Simulation summary

Crystal	Symmetry	Case	Functional	Remark	Result
Sr2Cu2SnGe3	Amm2, orthorhombic	-	optB88-vdW	-	electronic density of states near the Fermi level (within about 0.2 eV) 0.375 states/eV per atom
C5FeSe5	C2/c, monoclinic	-	rVV10	-	effective mass of electrons 2.78 m_0
SrVF6	Fm-3m, cubic	using the SrMoF6 cell parameters	DFT (PBEsol)	-	total magnetic moment per atom 0.12 μB/atom
YRh2Al2	I4/mmm, tetragonal	-	DFT (PBEsol)	-	volume 17.4 Å³/atom
Be3PbS4	P-43m, cubic	-	DFT (PBEsol)	-	hole effective mass m_h* harmonically averaged over directions 0.576 m_0
Mg5S4Te	I-4	-	DFT (PBEsol)	-	optical transition energy (median) 6.158 eV
TiTa4Re5	P4/mmm	on the lattice of TiTa4Mn5	vdW-DF2	-	calculated E_g 0.00 eV
Ba3FeSn2O9	P-3m1, trigonal	-	LAK	-	electronic density of states near the Fermi level (within about 0.4 eV) 0.138 states/eV per atom; spin polarization near the Fermi level 64.80 %; largest local spin magnetic moment μ_spin 3.637 μ_B
Y2Ni3	Cmce, orthorhombic	-	DFT (PBEsol)	-	volume 16.8 Å³/atom
TaMoN	P4/nmm, tetragonal	+1% [001] uniaxial strain	DFT-LDA	-	electronic density of states near the Fermi level (within about 0.2 eV) 0.265 states/eV per atom
W3Co2Al3	P-62m, hexagonal	under biaxial strain of -1.2% in the (11-20) plane	hybrid DFT (HSE06)	-	electronic density of states near the Fermi level (within about 0.2 eV) 0.415 states/eV per atom; E_strained − E_unstrained 3.801 meV atom⁻¹; average in-plane stress (tensile positive) -3.544 GPa
La4CuPdSn8	Cm, monoclinic	-	SOGGA	doubtful: it includes the strain energy of another functional's geometry	E_form -0.75 eV/atom